Computed values

When ordered In0.5Ga0.5N [No. 160] (+1% isotropic strain within the (0001) plane) is calculated with r²SCAN, the ΔE vs. the undeformed cell is 2.571 meV atom⁻¹ and the direction-averaged in-plane stress σ_ip (positive for tension) is 3.143 GPa. When PbAgSeF [No. 129] (-1.5% biaxial strain parallel to (001), zero out-of-plane strain) is calculated with CHGNet 0.3.0 (machine-learned potential), the ΔE vs. the undeformed cell is 2.697 meV atom⁻¹ and the direction-averaged in-plane stress σ_ip (positive for tension) is -1.422 GPa. When α-Ti (-0.5% [11-20] uniaxial strain) is calculated with MEAM (force field), the ΔE vs. the undeformed cell is 0.171 meV atom⁻¹ and the uniaxial stress σ (positive in tension) is -0.625 GPa. When ZnSiN2 [No. 160] (-0.5% isotropic strain within the (10-10) plane) is calculated with r2SCAN+D3(BJ), the ΔE vs. the undeformed cell is 0.671 meV atom⁻¹ and the direction-averaged in-plane stress σ_ip (positive for tension) is -1.957 GPa. We ran PET-MAD-S 1.6+D3(BJ) (machine-learned potential) on MoWS3Se [No. 156] (+3.6% [0001] uniaxial strain) and found that its ΔE vs. the undeformed cell is 3.205 meV atom⁻¹ and its uniaxial stress σ (positive in tension) is 1.304 GPa. When Sn2BaTl2Te4 [No. 12] (-3% [010] uniaxial strain) is calculated with MACE-MPA-0 (machine-learned potential), the ΔE vs. the undeformed cell is 3.100 meV atom⁻¹ and the uniaxial stress σ (positive in tension) is -0.891 GPa. When Al2Ga2As3Sb [No. 35] (+3% [010] uniaxial strain) is calculated with GFN1-xTB (tight binding), the ΔE vs. the undeformed cell is 4.321 meV atom⁻¹ and the uniaxial stress σ (positive in tension) is 1.890 GPa. When Ga2BP3 [Cmc21] (-0.75% uniaxial strain along [010]) is calculated with PET-OMAD-S (machine-learned potential), the ΔE vs. the undeformed cell is 0.465 meV atom⁻¹ and the uniaxial stress σ (positive in tension) is -1.219 GPa.